Computed values

* K2Bi3F11 in Cm, element: F, temperature: 800, vacancies: 0: PET-MAD corrected by r²SCAN, by classical dynamics log10 tracer self-diffusion coefficient of fluorine at 800 K with no defects introduced (DFT-corrected force-field MD, value or upper bound) -5.17 cm²/s, logarithm of the fluorine ion conductivity (or its upper limit) in the pristine crystal at 800 K 0.10 log₁₀ of S/cm, F diffusion activation energy E_a (pristine crystal, MD with a DFT-corrected MLIP) 0.37 eV
* monoclinic Cs₂RbBiF₆ in P2₁/c, element: F, temperature: 800, vacancies: 0: PET-MAD corrected by r²SCAN, by classical dynamics (remark: an upper limit) log10 tracer self-diffusion coefficient of fluorine at 800 K with no defects introduced (DFT-corrected force-field MD, value or upper bound) -7.33 cm²/s, logarithm of the fluorine ion conductivity (or its upper limit) in the pristine crystal at 800 K -2.58 log₁₀ of S/cm
* orthorhombic Sr₂LaF₇ in Imm2, element: F, temperature: 800, vacancies: 0: PET-MAD corrected by r²SCAN, by classical dynamics log10 tracer self-diffusion coefficient of fluorine at 800 K with no defects introduced (DFT-corrected force-field MD, value or upper bound) -5.99 cm²/s, logarithm of the fluorine ion conductivity (or its upper limit) in the pristine crystal at 800 K -0.72 log₁₀ of S/cm
* orthorhombic LaClF₂ in Cmcm: PET-MAD corrected by r²SCAN, by classical dynamics (remark: an upper limit) log10 tracer self-diffusion coefficient of fluorine at 800 K with no defects introduced (DFT-corrected force-field MD, value or upper bound) -8.48 cm²/s, logarithm of the fluorine ion conductivity (or its upper limit) in the pristine crystal at 800 K -3.71 log₁₀ of S/cm
* Pb8Zn3F22 in P-1, element: F, temperature: 800, vacancies: 0: PET-MAD corrected by r²SCAN, by classical dynamics log10 tracer self-diffusion coefficient of fluorine at 800 K with no defects introduced (DFT-corrected force-field MD, value or upper bound) -5.71 cm²/s, logarithm of the fluorine ion conductivity (or its upper limit) in the pristine crystal at 800 K -0.42 log₁₀ of S/cm
* trigonal lanthanum trifluoride, element: F, temperature: 800, vacancies: 0: PET-MAD corrected by r²SCAN, by classical dynamics (remark: an upper limit) log10 tracer self-diffusion coefficient of fluorine at 800 K with no defects introduced (DFT-corrected force-field MD, value or upper bound) -7.35 cm²/s, logarithm of the fluorine ion conductivity (or its upper limit) in the pristine crystal at 800 K -2.26 log₁₀ of S/cm
* monoclinic Rb₂KYF₆: PET-MAD corrected by r²SCAN, by classical dynamics (remark: an upper limit) log10 tracer self-diffusion coefficient of fluorine at 800 K with no defects introduced (DFT-corrected force-field MD, value or upper bound) -8.60 cm²/s, logarithm of the fluorine ion conductivity (or its upper limit) in the pristine crystal at 800 K -3.78 log₁₀ of S/cm
* orthorhombic strontium magnesium fluoride in Cmc2₁: PET-MAD corrected by r²SCAN, by classical dynamics (remark: an upper limit) log10 tracer self-diffusion coefficient of fluorine at 800 K with no defects introduced (DFT-corrected force-field MD, value or upper bound) -8.56 cm²/s, logarithm of the fluorine ion conductivity (or its upper limit) in the pristine crystal at 800 K -3.52 log₁₀ of S/cm
* rhombohedral cesium strontium fluoride in R-3c, element: F, temperature: 800, vacancies: 0: PET-MAD corrected by r²SCAN, by classical dynamics (remark: an upper limit) log10 tracer self-diffusion coefficient of fluorine at 800 K with no defects introduced (DFT-corrected force-field MD, value or upper bound) -8.62 cm²/s, logarithm of the fluorine ion conductivity (or its upper limit) in the pristine crystal at 800 K -3.82 log₁₀ of S/cm
* Pb2ZnF6 in Cmce, element: F, temperature: 800, vacancies: 0: PET-MAD corrected by r²SCAN, by classical dynamics (remark: an upper limit) log10 tracer self-diffusion coefficient of fluorine at 800 K with no defects introduced (DFT-corrected force-field MD, value or upper bound) -7.29 cm²/s, logarithm of the fluorine ion conductivity (or its upper limit) in the pristine crystal at 800 K -2.04 log₁₀ of S/cm
* cubic cesium lead trifluoride: PET-MAD corrected by r²SCAN, by classical dynamics (remark: an upper limit) log10 tracer self-diffusion coefficient of fluorine at 800 K with no defects introduced (DFT-corrected force-field MD, value or upper bound) -7.06 cm²/s, logarithm of the fluorine ion conductivity (or its upper limit) in the pristine crystal at 800 K -2.18 log₁₀ of S/cm
* orthorhombic Sr₂SnF₆ in Cmcm, element: F, temperature: 800, vacancies: 0: PET-MAD corrected by r²SCAN+rVV10, by classical dynamics log10 tracer self-diffusion coefficient of fluorine at 800 K with no defects introduced (DFT-corrected force-field MD, value or upper bound) -5.03 cm²/s, logarithm of the fluorine ion conductivity (or its upper limit) in the pristine crystal at 800 K 0.22 log₁₀ of S/cm, F diffusion activation energy E_a (pristine crystal, MD with a DFT-corrected MLIP) 0.28 eV
* Pb2CdF6 in C2/c, element: F, temperature: 800, vacancies: 0: PET-MAD corrected by r²SCAN, by classical dynamics log10 tracer self-diffusion coefficient of fluorine at 800 K with no defects introduced (DFT-corrected force-field MD, value or upper bound) -4.97 cm²/s, logarithm of the fluorine ion conductivity (or its upper limit) in the pristine crystal at 800 K 0.24 log₁₀ of S/cm, F diffusion activation energy E_a (pristine crystal, MD with a DFT-corrected MLIP) 0.29 eV
* orthorhombic RbCdHfF₇ in Cmcm: PET-MAD corrected by r²SCAN, by classical dynamics (remark: an upper limit) log10 tracer self-diffusion coefficient of fluorine at 800 K with no defects introduced (DFT-corrected force-field MD, value or upper bound) -6.83 cm²/s, logarithm of the fluorine ion conductivity (or its upper limit) in the pristine crystal at 800 K -2.09 log₁₀ of S/cm
* CsBaBiF6 in P21/m, element: F, temperature: 800, vacancies: 0: PET-MAD corrected by r²SCAN, by classical dynamics log10 tracer self-diffusion coefficient of fluorine at 800 K with no defects introduced (DFT-corrected force-field MD, value or upper bound) -5.13 cm²/s, logarithm of the fluorine ion conductivity (or its upper limit) in the pristine crystal at 800 K -0.20 log₁₀ of S/cm, F diffusion activation energy E_a (pristine crystal, MD with a DFT-corrected MLIP) 0.31 eV